{"compound": "the reactant complex of the gas-phase ligand exchange Zr(N(CH3)2)4 + Al(CH3)3 → Zr(N(CH3)2)3(CH3) + Al(N(CH3)2)(CH3)2", "system": "singlet", "method": "ωB97X-D3(BJ)", "Al-N bond distance (bond that forms during the reaction) [angstrom]": 1.93, "Mayer bond order (MBO) of the Al–N bond created during the reaction": 0.53}